Simulation summary

Q: What does r2SCAN+rVV10 with HSE06 band edges give for a Hf(10-10)/Si2N2O(110) stack (remark: this method failed a lab check: a barrier's change between two metals on one substrate)?
A: The electron barrier height is 3.11 eV and the hole barrier height is 3.54 eV.

Q: What does r2SCAN+rVV10 with HSE06 band edges give for an Au(111)/BaSb2O6(10-11) stack (remark: this method failed a lab check: a barrier's change between two metals on one substrate)?
A: The electron barrier height is 1.49 eV and the hole barrier height is 3.38 eV.

Task: estimate the r2SCAN+rVV10 result for the cubic CdSe(110)/LaInO3(001) interface.
Answer: W_sep 1.17 J m-2, shortest nearest-neighbour distance across the interface 2.27 Å and dipole-induced potential shift at the interface 0.72 eV

Task: estimate the r2SCAN result for V3Pd on ZnS(110).
Answer: interfacial energy γ 0.77 J m-2

Q: What does HSE06 + SOC give for Hg0.5Zn0.5S0.0625Se0.9375/GaP0.375Sb0.625 on In0.875Al0.125P(110)?
A: The barrier height for holes going from Hg0.5Zn0.5S0.0625Se0.9375 to GaP0.375Sb0.625 is -0.804 eV, the theoretical Eg(Hg0.5Zn0.5S0.0625Se0.9375) is 0.873 eV and the theoretical Eg(GaP0.375Sb0.625) is 1.049 eV.

Q: What does r2SCAN+rVV10 give for the MgMoO4(110)/BaO2(110) interface?
A: The W_sep is 0.58 J m-2, the shortest nearest-neighbour distance across the interface is 2.08 Å and the dipole-induced potential shift at the interface is 1.39 eV.

Task: estimate the r2SCAN+rVV10 result for the interface between Ir(111) and IrSi(010) (MnP structure).
Answer: interfacial spacing d 1.96 Å

Task: estimate the r2SCAN result for Hf3Rh5 on BeTe(110).
Answer: interfacial energy γ 0.60 J m-2

Q: What does r2SCAN give for a-Si0.6Be0.4O1.6/4H-SiC (remark: a learned potential made the glass)?
A: The volumetric mass density of the gate dielectric is 2.232 g/cm3 and the insulator's high-frequency relative permittivity ε∞ is 2.231.

Task: estimate the r2SCAN+rVV10 with HSE06 band edges result for the Bi4O7(010)/Ge(111) interface.
Answer: barrier height for holes going from Bi4O7 to Ge -0.86 eV and barrier height for electrons going from Ge to Bi4O7 0.56 eV

Q: What does r2SCAN with HSE06 band edges give for a-HfO2 with a Bi3Fe metal gate (remark: a learned potential made the glass; doubtful)?
A: The hole barrier height is 3.503 eV.

Q: What does dielectric-dependent PBE0 give for a-Al0.6Y0.4O1.5/Si (remark: a learned potential made the glass; this method failed its lab check)?
A: The theoretical forbidden gap width of the dielectric is 6.635 eV.

Q: What does r2SCAN+rVV10 with HSE06 band edges give for the CdCN2(11-20)/Na2S(110) interface?
A: The barrier height for holes going from CdCN2 to Na2S is 0.17 eV and the barrier height for electrons going from Na2S to CdCN2 is 0.19 eV.

Q: What does r2SCAN+rVV10 with HSE06 band edges give for Pmmn Ag3Sn(100) on Pmc21 AlGaN2(010) [wurtzite (10-10)] (remark: this method failed a lab check: a barrier's change between two metals on one substrate)?
A: The electron barrier height is 2.14 eV and the hole barrier height is 2.25 eV.

Q: What does r2SCAN+rVV10 give for the Co2Si(001)/rhombohedral InSe(0001) interface?
A: The shortest nearest-neighbour distance across the interface is 2.26 Å and the dipole-induced potential shift at the interface is -0.48 eV.

Task: estimate the r2SCAN+rVV10 result for the cubic HfO2(110)/BeS(110) interface.
Answer: W_sep 2.16 J m-2, shortest nearest-neighbour distance across the interface 1.60 Å and dipole-induced potential shift at the interface -4.23 eV

Q: What does r2SCAN+rVV10 with HSE06 band edges give for P212121 As2O5(100) on Fd-3m Si(100)?
A: The barrier height for holes going from As2O5 to Si is -3.24 eV and the barrier height for electrons going from Si to As2O5 is -0.56 eV.

Task: estimate the r2SCAN+rVV10 result for Fm-3m Pd(110) on F-43m BAs(110) (remark: this method failed a lab check: work of separation).
Answer: W_sep 2.75 J m-2

Q: What does r2SCAN give for C in place of Si at the interface of CoSi2(001) on Si(001), with half a plane of Co (1.69×10¹⁴ per cm²) (remark: another sort of site lies lower; a lone dopant may differ; an idealized interface; this method failed its lab check)?
A: The change in n-type Schottky barrier height (doped − undoped) is 0.00 eV.

Task: estimate the r2SCAN with hybrid band edges result for a-Zr0.9La0.1O1.42N0.35/single-layer WS2 (remark: a learned potential made the glass; this method failed its lab check).
Answer: barrier height for electrons going from WS2 to Zr0.9La0.1O1.42N0.35 1.649 eV and barrier height for holes going from WS2 to Zr0.9La0.1O1.42N0.35 0.398 eV

Task: estimate the r2SCAN+rVV10 result for the ScRh3(100)/BaPd(111) interface.
Answer: W_sep 2.54 J m-2, shortest nearest-neighbour distance across the interface 2.61 Å and work function difference (ScRh3 minus BaPd) 2.32 eV

Q: What does r2SCAN+rVV10 with HSE06 band edges give for the AlGaAs2(100) [zincblende (110)]/CdSnP2(110) interface (remark: not checked against measurements)?
A: The barrier height for holes going from AlGaAs2 to CdSnP2 is 0.06 eV and the barrier height for electrons going from CdSnP2 to AlGaAs2 is 0.61 eV.

Q: What does r2SCAN+rVV10 give for P21/m Bi2In4S9(100) on P4/nmm PrOCl(001)?
A: The W_sep is 0.25 J m-2, the shortest nearest-neighbour distance across the interface is 2.71 Å and the dipole-induced potential shift at the interface is -0.10 eV.

Task: estimate the r2SCAN+rVV10 with HSE06 band edges result for Fm-3m TbAs(100) on F-43m BN(100) (remark: this method failed a lab check: a barrier's change between two metals on one substrate; 4f levels left out).
Answer: electron barrier height 4.09 eV and hole barrier height 1.70 eV